hybrid DFT (HSE06) gives the Ta$_8$Nb$_3$(001) surface in C2/m, #12 (slab thickness = 10.9 Å) a density of states within about 0.2 eV of the Fermi energy of 0.962 states/eV per atom.
PET-OMat-S (machine-learned potential) gives Co$_2$Pt$_5$Ni$_3$ in C2/m, #12 a compression modulus of 196 GPa.
DFT (r2SCAN) gives the FeB(100) surface in Cmcm, #63 (slab thickness = 4.2 Å) a density of states within about 0.2 eV of the Fermi energy of 0.722 states/eV per atom, an electron spin polarization in an energy window around E$_F$ of -42.45 % and a max. atomic spin moment m$_s$ of 2.403 μB.
DFT (r2SCAN) gives a film with its surfaces parallel to the (010) planes of Ca$_2$Pt$_2$Cd (t ≈ 9 Å, outermost Pt atoms replaced with Ni) an electron work function of 3.28 eV.
DFT (r2SCAN) gives a vanadium-on-Nb substitution (next to 7 Mo and 1 Nb) in Nb$_9$Mo$_7$ in Pm-3m, #221 (1 of 18 replaced) a density of states within about 0.4 eV of the Fermi energy of 0.764 states/eV per atom.
WC predicts that the ZrTi$_6$Ge$_4$(0001) surface in R-3m, #166 (slab thickness = 7.0 Å) (remark: doubtful: it includes the strain energy of another functional's geometry) has a surface energy σ of 2.00 J/m2.
TM predicts that Se substituting for Te (site 1 of 3) in Sc4SiTe3 in P2/c (1 in 12) has a density of states within about 0.4 eV of the Fermi energy of 0.451 states/eV per atom.
DFT (r2SCAN) gives Ag substituting for Cu (site 1 of 2) in Cu3SbSe4 in I-42m (1 in 12) a lattice parameter along the a axis of 5.702 Å, a lattice constant c of 11.33 Å, an average distance from the dopant site to its 4 nearest neighbors of 2.610 Å and a lattice volume change on a per-atom basis of 1.663 %.
DFT (r2SCAN) gives phosphorus substituting for nitrogen (site 1 of 4) in orthorhombic TiNbW4N6 in Pmm2 (1 out of 12) a lattice parameter along the a axis of 2.918 Å, a lattice constant b of 8.640 Å, a lattice constant c of 5.046 Å, an average distance from the dopant site to its 6 nearest neighbors of 2.321 Å and a lattice volume change on a per-atom basis of 3.953 %.
DFT (LDA) predicts that YAgSe2 in P-421m (remark: doubtful: it includes the strain energy of another functional's geometry) has a heat of formation of -1.21 eV atom⁻¹.
HISS gives the LuTeH(11-20) surface in P-6m2, #187 (slab thickness = 5.8 Å) a calculated E$_g$^dir of 1.919 eV.
BLYP predicts that Zr$_2$ScRhCu$_2$Al$_3$ in Amm2, #38 (remark: doubtful: it includes the strain energy of another functional's geometry) has a mixing energy relative to Zr$_3$RhCu$_2$Al$_3$ and Sc$_3$RhCu$_2$Al$_3$ in the P-62m structure of 2.662 meV per atom.